{"compound": "bare RuAl(110)", "system": "surface Al atom (bonded to 6 Ru and 3 Al, and to 2 C of the adsorbate; 0.3 Å below the adsorbate-free surface's top heavy atom) beside reacted HfCp(NMe2)3 (split into C11H22HfN3 (on Al and Ru) and H (on Ru)), coverage 1.00 per nm²", "method": "r2SCAN+rVV10", "remark": "other products may be lower", "min. Al-Ru bond distance [angstrom]": 2.41, "length of the longest aluminum–ruthenium bond [angstrom]": 2.61, "shortest Al-Al bond distance [angstrom]": 2.78, "Al-Al bond length (max) [angstrom]": 2.99, "minimum Al–C bond distance to the adsorbed species [angstrom]": 2.14, "longest Al–C(ads) bond length [angstrom]": 2.15}